Calculated properties

Within RPBE//rev-vdW-DF2, cyclo-CH₂CH₂CH₂CH₂CH₂CH₂_ads at the N/Ti-terminated TiN(100) surface (remark: the same calculation in rev-vdW-DF2 missed its lab check) is found to have an adsorption energy, with more negative values meaning stronger binding of 0.28 eV and a formation energy referenced to gas-phase CH₄ and H₂ of 5.00 eV.

Within optB88-vdW//rev-vdW-DF2, Mo(110) with adsorbed cyclo-CH₂CH₂CH₂CHCH (remark: the same calculation in rev-vdW-DF2 missed its lab check) is found to have an adsorption energy, with more negative values meaning stronger binding of -1.73 eV and a formation energy referenced to gas-phase CH₄ and H₂ of 3.07 eV.

Ni(CO)₄ adsorbed on the hydroxylated α-Al₂O₃ (0001) surface (15.3 bridging OH nm⁻²) (molecular adsorbate, areal density 0.73 nm⁻²) was studied in rev-vdW-DF2//r²SCAN+rVV10 (remark: not checked against measurements), where its Ead (negative values indicate attraction to the surface) equals -0.42 eV.

BBr3 adsorbed on α-cristobalite SiO2(101) with 4.9 single silanols per nm² (coverage 0.61 per nm², intact) was studied in ωB97M-V//r²SCAN+rVV10 (remark: the same calculation in r2SCAN+rVV10 missed its lab check), where its Ead (negative values indicate attraction to the surface) equals -0.86 eV.

Within RPBE-D3//r²SCAN+rVV10, SiH3(NMe2) adsorbed on Si(110), with one H on each top Si atom (coverage 0.80 per nm², intact) (remark: not checked against measurements) is found to have an Ead (negative values indicate attraction to the surface) of -0.35 eV.

atomic bromine adsorbed on the Si-terminated (210) surface of TiSi (b < c < a setting) was studied in rev-vdW-DF2 (remark: this method missed its lab check), where its adsorption energy, with more negative values meaning stronger binding equals -3.24 eV and its formation energy referenced to gas-phase HBr and H₂ equals -1.55 eV.

TiCl4 adsorbed on chlorinated rutile TiO2(110), with 2.6 terminal Cl and 2.6 bridging Cl per nm² (coverage 0.87 per nm², intact) was studied in RPA+rSE@PBEsol//r²SCAN+rVV10 (remark: not checked against measurements; probably bound too strongly, as single excitations are large; depends on the slab's thickness), where its Ead (negative values indicate attraction to the surface) equals -1.01 eV.

H2S adsorbed on AlN(0001), with OH on three in four of the top Al atoms and H2O on the rest (coverage 1.00 per nm², intact) was studied in rev-vdW-DF2//r²SCAN+rVV10 (remark: not checked against measurements; the slab has an unscreened polarization field; the surface is metastable, as it has a lower form), where its Ead (negative values indicate attraction to the surface) equals -0.30 eV.